DFT results

Task: estimate the r2SCAN + one-dimensional multiphonon theory with HSE06 coupling result for the Sn_Ge–N_Ge pair in diamond-cubic Ge [Fd-3m] (total magnetic moment 0 μB for q = +1 and 1 μB for q = 0) (remark: depends on the cell's size; other routes probably dominate; such values missed their lab check badly, and real capture can be far faster).
Answer: direct multiphonon capture cross-section at 300 K (hole capture at charge 0) 1.2e-20 cm²

Task: estimate the r2SCAN+rVV10 + harmonic transition-state theory result for an O dangling bond (backed by one Hf) near the interface of amorphous HfO2 on monolayer WS2 (1.4 Å into the amorphous HfO2 from interface 1, total charge 0, reaction: O-H → bare O + H on a nearby anion) (remark: one path at one site in one model; only H's modes are counted, with one too many at the saddle; no tunnelling; not checked against measurements).
Answer: kinetic isotope effect on the forward rate, hydrogen over deuterium (at 125 °C) 1.8 and kinetic isotope effect on the forward rate, hydrogen over deuterium (at 400 °C) 1.4